DFT results

Cu4Au2Te (space group P4/nmm), (001) surface
functional: the study of adsorption in HSE06 (starting from r²SCAN's structures)
HSE06 ΔE_ads(H): 1.13 eV
CO adsorption energy (HSE06): -0.49 eV
ΔE_ads(H) − ΔE_ads(CO) (HSE06): 1.62 eV

Lu2Be17 (space group R-3m)
functional: DFT (r2SCAN)
incompressibility: 113 GPa